1. HgHCl (#1): r2SCAN50 calculated band gap 5.0 eV
2. CdBe5S4Te2 (P3m1): PBEsol+SOC calculated band gap 0.9 eV
3. Ag4Nb (#87), under biaxial strain of -1% in the (001) plane: HSE06 hybrid DFT calculated band gap 0.0 eV
4. HfTiCoNi (Amm2), on the lattice of HfZrCoNi: HSE06 hybrid DFT calculated band gap 0.0 eV
5. CuMoHf2 (#123): HSE06 hybrid DFT calculated band gap 0.0 eV
6. ordered Hg0.4Zn0.6S0.6Se0.4 (#160): vdW-DF3-opt2 calculated band gap 0.0 eV
7. AlKRbF5 (#47): r2SCAN+D3(BJ)-ATM calculated band gap 7.3 eV
8. Mg2CdO3 (C2/c), on the lattice of Mg2ZnO3: HSEsol calculated band gap 3.6 eV
9. Sc3As2S (#71), at 10 GPa: HSE06 hybrid DFT calculated band gap 0.0 eV
10. HgMg5O6 (#12): HSE06 hybrid DFT calculated band gap 3.1 eV
11. hexagonal SnFe3, under biaxial strain of +2.4% in the (0001) plane: DFT (PBEsol) calculated band gap 0.0 eV
12. AgRbSe (#194): GW (G₀W₀@HSE06) calculated band gap 1.3 eV